r2SCANh predicts that PbBi4Ge5O18 in Pm has a net spin moment of 0.0 μB per atom.
DFT (r2SCAN) gives Y₄Be₃O₉ in R3 a net spin moment of 0.0 μB per atom.
DFT (r2SCAN) predicts that NaTi₃Ru₃AlTe in I4̄m2 has a net spin moment of 0.0 μB per atom.
rev-vdW-DF2 gives r-BS a net spin moment of 0.0 μB per atom.
r2SCAN+rVV10 gives TlCdF₃ in P4/nmm a net spin moment of 0.0 μB per atom.
DFT (r2SCAN) predicts that Mg₁₃Cu₁₅Be₅ in P3m1 has a net spin moment of 0.0 μB per atom.
hybrid DFT (HSE06) gives Ti₃O₃N₂ in C2/c a net spin moment of 0.0 μB per atom.
r2SCAN+U predicts that MgWO₄ in Cmcm has a net spin moment of 0.0 μB per atom.
DFT (r2SCAN) gives La2Zr2O5Se2 in I4/mmm a net spin moment of 0.0 μB per atom.
DFT (r2SCAN) gives CsTa2O5F in Pna21 a net spin moment of 0.0 μB per atom.
HSE06+D3 predicts that Ga₃As₂P in Cmc2₁ has a net spin moment of 0.0 μB per atom.
r2SCAN+rVV10 gives Rb₅Al₁₃O₂₂ in R3 a net spin moment of 0.0 μB per atom.